RbCdAs (P63/mmc)
functional: r2SCAN+rVV10
average electron effective mass: 0.03 m0

La2MgN (R3m)
functional: r2SCAN+rVV10
interband imaginary permittivity ε″ at 3 eV: 3.9
interband imaginary permittivity ε″ at 5 eV: 5.7

Cs2HoYSe4 (P2/m)
functional: r2SCAN+rVV10
valence-band separation E_v1 − E_v2: 0.00 eV

MgHfPdAu (F-43m)
functional: DFT (r2SCAN)
theoretical bandgap energy: 0.0 eV

PdPt7Bi2Sb2 (I4/mmm)
functional: DFT (r2SCAN)
Fermi-level density of states: 0.59 per eV per atom

Nb3Cu2N (P4132)
functional: DFT (r2SCAN)
B_0: 215 GPa

LaSe3 (Cmcm)
functional: r2SCAN+rVV10
Fermi-level density of states: 0.18 per eV per atom

La2IrO6 (P21/c)
functional: DFT (r2SCAN)
band gap pressure coefficient: -14.0 meV/GPa
theoretical V(dE_g/dV): 1.07 eV
theoretical logarithmic volume derivative of the minimum direct bandgap: 1.05 eV
volume scaling exponent of the magnetic moment: 0.13
modulus of hydrostatic compression: 76.5 GPa

Cs3Ce2PuSe6 (C2/m)
functional: r2SCAN+rVV10
theoretical direct band gap: 0.42 eV

SrRh3P2 (C2/m)
functional: DFT (r2SCAN)
average Bader charge of Sr: 1.36 e
average Bader charge of Rh: -0.21 e
average Bader charge of P: -0.37 e

GeBr2 (Cmce)
functional: r2SCAN+rVV10
Ge 4s PDOS per atom integrated over occupied states: 2.0
normalized first moment of the occupied Ge 4s projected density of states about the VBM: -6.17 eV
Ge 4p PDOS per atom integrated over occupied states: 1.6
Br 4p PDOS per atom integrated over occupied states: 5.2
normalized first moment of the occupied Br 4p projected density of states about the VBM: -2.43 eV

AuTeI (P21/c)
functional: r2SCAN+rVV10
minimum Au–Te interatomic distance: 2.65 Å
minimum Au–I interatomic distance: 2.70 Å

Sc3CoRu2Sn3 (P-62m)
functional: DFT (r2SCAN)
average imaginary part of the interband relative permittivity (800–2500 nm): 25

Pd6AuZn5 (Immm)
functional: DFT (r2SCAN)
ratio of absorption cross-section to particle volume for a small sphere suspended in water at wavelengths of 400 to 700 nm: 22 μm²/μm³
ratio of absorption cross-section to particle volume for a small sphere suspended in water at wavelengths of 700 to 1350 nm: 5.2 μm²/μm³

Y2PdGeSi (C2/m)
functional: DFT (r2SCAN)
elastic constant C44: 66.8 GPa
elastic constant C55: 62.6 GPa
elastic constant C66: 70.0 GPa
elastic constant C15: -1.7 GPa
elastic constant C25: 4.4 GPa
elastic constant C35: 7.1 GPa

In3Ga4Ge2 (P-62m)
functional: DFT (r2SCAN)
average Bader charge of In: 0.37 e
average Bader charge of Ga: -0.01 e
average Bader charge of Ge: -0.55 e